Co1 Si2 V1 in P4/nmm, #129 was studied in DFT (LDA) (remark: doubtful: it includes the strain energy of another functional's geometry), where its heat of formation equals -0.5 eV atom⁻¹.